| Crystal | Space group | Case | Functional | Remark | Result |
|---|---|---|---|---|---|
| LaCoGeN | P4/nmm | (100) surface, 7.6 Å film | r²SCAN | - | surface formation energy 1.54 J/m2 |
| intermetallic LaPd2Ga | R-3m, No. 166 | Al at the Ga position (AlGa), 1 in 8 | BEEF-vdW | - | density of electronic states g(E) within roughly 0.4 eV on either side of the Fermi level 0.595 states/eV per atom |
| SrLaAgSe3 | C2/m | neutral La vacancy, 36-atom cell, from the pure elements | HSE | doubtful: it includes the strain energy of another functional's geometry | defect formation energy 8.33 eV |
| intermetallic Ag4Zn5Al(101) surface | P4/mmm, No. 123 | 11.0 Å film | HSE | doubtful: it includes the strain energy of another functional's geometry | surface formation energy 0.78 J/m2 |